[r²SCAN+U] VIn3O6 (R-3, rhombohedral): other spins edge below the valence band top = 2.09 eV, other spins edge above the conduction band bottom = 0.10 eV
[r²SCAN+rVV10] C16H32CoN6O14 (P-1, triclinic): other spins edge below the valence band top = 0.46 eV, other spins edge above the conduction band bottom = 0.49 eV
[r²SCAN+U] Fe7H4P6O24 (P-1, triclinic): other spins edge below the valence band top = 0.15 eV, other spins edge above the conduction band bottom = 0.14 eV
[r²SCAN+rVV10] NpBa2S6 (P42/nmc, tetragonal): other spins edge below the valence band top = 0.26 eV, other spins edge above the conduction band bottom = 0.57 eV
[r²SCAN+U+rVV10] CuSiF6·4H2O (P21/c, monoclinic): other spins edge below the valence band top = 0.17 eV, other spins edge above the conduction band bottom = 2.87 eV
[r²SCAN] Am2NaK3O6 (C2/c, monoclinic): other spins edge below the valence band top = 2.03 eV, other spins edge above the conduction band bottom = 2.11 eV
[r²SCAN+rVV10] Au3F8 (P21/c): other spins edge below the valence band top = 0.22 eV, other spins edge above the conduction band bottom = 0.68 eV
[r²SCAN+U] RbPuO(AsO4) (C2/c): other spins edge below the valence band top = 1.20 eV, other spins edge above the conduction band bottom = 1.48 eV
[r²SCAN+U+rVV10] KBiCrCl6 (C2/c): other spins edge below the valence band top = 1.96 eV, other spins edge above the conduction band bottom = 0.92 eV
[r²SCAN+rVV10] ZrEuI6 (C2/c, monoclinic): other spins edge below the valence band top = 1.66 eV, other spins edge above the conduction band bottom = 0.15 eV
[r²SCAN+U+rVV10] MnH2F6 (C2/c, monoclinic): other spins edge below the valence band top = 0.33 eV, other spins edge above the conduction band bottom = 1.07 eV
[r²SCAN] CoC2N4H2 (Pnnm, orthorhombic): other spins edge below the valence band top = 0.27 eV, other spins edge above the conduction band bottom = 2.59 eV
[r²SCAN] M-TaYbO4: other spins edge below the valence band top = 0.28 eV, other spins edge above the conduction band bottom = 3.43 eV
[r²SCAN+rVV10] C4H14CuK2N6O8 (P21/c, monoclinic): other spins edge below the valence band top = 0.82 eV, other spins edge above the conduction band bottom = 1.64 eV
[r²SCAN+U] Mo4Y3LaO14 (P-1, triclinic): other spins edge below the valence band top = 2.04 eV, other spins edge above the conduction band bottom = 1.26 eV
[r²SCAN+U] PaCr2CdO8 (I-4m2, tetragonal): other spins edge below the valence band top = 2.23 eV, other spins edge above the conduction band bottom = 0.86 eV
[r²SCAN+U] Ag4NiTeO6 (P-1): other spins edge below the valence band top = 0.12 eV, other spins edge above the conduction band bottom = 0.04 eV
[r²SCAN] YbKRb2F6 (P21/c, monoclinic): other spins edge below the valence band top = 0.98 eV, other spins edge above the conduction band bottom = 3.85 eV
[r²SCAN+rVV10] C8H12CuN6O6S2 (P21/c, monoclinic): other spins edge below the valence band top = 0.38 eV, other spins edge above the conduction band bottom = 1.68 eV
[r²SCAN+U] WBaF7 (P21/c, monoclinic): other spins edge below the valence band top = 1.31 eV, other spins edge above the conduction band bottom = 0.48 eV
[r²SCAN+U] InNiTl2F6 (Fm-3m, cubic): other spins edge below the valence band top = 3.53 eV, other spins edge above the conduction band bottom = 0.92 eV
[r²SCAN+U+rVV10] MnH2Cl6 (C2/c, monoclinic): other spins edge below the valence band top = 0.03 eV, other spins edge above the conduction band bottom = 1.80 eV
[r²SCAN+U] V2OF5 (C2): other spins edge below the valence band top = 2.79 eV, other spins edge above the conduction band bottom = 1.08 eV
[r²SCAN+rVV10] GdK3As2S8 (C2/c, monoclinic): other spins edge below the valence band top = 0.02 eV, other spins edge above the conduction band bottom = 0.00 eV